{"compound": "monoclinic CaMg₃Si₄O₁₂", "space_group": "C2, no. 5", "system": "positive charge carriers (holes)", "method": "r2SCAN+SOC", "Seebeck coefficient at 600 K (doping 1e+18 per cm³) [μV/K]": 812, "Seebeck coefficient at 600 K (doping 1e+19 per cm³) [μV/K]": 614, "Seebeck coefficient at 600 K (doping 1e+20 per cm³) [μV/K]": 416, "Seebeck coefficient at 600 K (doping 1e+21 per cm³) [μV/K]": 218}
{"compound": "trigonal BaAgRhF₆", "space_group": "P312, no. 149", "system": "conduction electrons", "method": "HSE06+SOC", "Seebeck coefficient at 600 K (doping 1e+18 per cm³) [μV/K]": -806, "Seebeck coefficient at 600 K (doping 1e+19 per cm³) [μV/K]": -608, "Seebeck coefficient at 600 K (doping 1e+20 per cm³) [μV/K]": -410, "Seebeck coefficient at 600 K (doping 1e+21 per cm³) [μV/K]": -211}
{"compound": "rhombohedral TlTbSe₂", "space_group": "R-3m, no. 166", "system": "positive charge carriers (holes)", "method": "HSE06 hybrid DFT", "Seebeck coefficient at 600 K (doping 1e+18 per cm³) [μV/K]": 421, "Seebeck coefficient at 600 K (doping 1e+19 per cm³) [μV/K]": 230, "Seebeck coefficient at 600 K (doping 1e+20 per cm³) [μV/K]": 83}
{"compound": "ZnSb2O6", "space_group": "P42/mnm", "system": "holes", "method": "HSE06+SOC", "Seebeck coefficient at 600 K (doping 1e+18 per cm³) [μV/K]": 797, "Seebeck coefficient at 600 K (doping 1e+19 per cm³) [μV/K]": 599, "Seebeck coefficient at 600 K (doping 1e+20 per cm³) [μV/K]": 401, "Seebeck coefficient at 600 K (doping 1e+21 per cm³) [μV/K]": 205}